Computed values

r2SCAN+rVV10 gives a surface Mo atom (bonded to H, 2 O and 10 Mo, and to As of the adsorbate; 1.0 Å below the adsorbate-free surface's top heavy atom) beside reacted AsH3 (split into AsH (on Mo) and 2 × H (on Mo)) on Mo(110), with half a layer of O in threefold hollows (2×1) (coverage 0.89 per nm²) (remark: other products may be lower) a bonded Mo–H distance of 2.03 Å, a minimum Mo–O bond length of 2.08 Å, a largest bond length d(Mo–O) of 2.09 Å, a minimum bond distance r_min(Mo–Mo) of 2.67 Å, a maximum Mo–Mo bond length of 3.20 Å and a length of the Mo-As bond to the adsorbed species of 2.79 Å.